## 2-atom Mo cluster on TiN(111), with a full layer of O in the places of the next N, and H on one O in three, most stable configuration found, no reaction with the surface
PBEsol results
remark: the same calculation in r2SCAN+rVV10 missed its lab check; rests on an intact structure that is metastable against reacting with the surface; an idealized termination
−E_form per atom of the adsorbed cluster, relative to isolated adatoms (positive = stable): 0.68 eV
energy to remove one atom from the cluster as an isolated adatom: 1.35 eV

## Sb_4/CH3–Si(111) (one CH3 on each top-layer Si atom), most stable configuration found, no reaction with the surface
rev-vdW-DF2 results
remark: the same calculation in r2SCAN+rVV10 missed its lab check
−E_form per atom of the adsorbed cluster, relative to isolated adatoms (positive = stable): 2.36 eV
mean adsorption energy per atom relative to free atoms (positive = exothermic): 2.51 eV
energy to split into supported clusters of 2 and 2 atoms: 2.95 eV

## Au_3 cluster on α-cristobalite SiO2(101) with 4.9 single silanols per nm², most stable configuration found, no reaction with the surface
r²SCAN+rVV10 results
remark: this method missed its lab check
−E_form per atom of the adsorbed cluster, relative to isolated adatoms (positive = stable): 1.29 eV
energy per atom above the bulk-metal reference: 1.99 eV
mean adsorption energy per atom relative to free atoms (positive = exothermic): 1.83 eV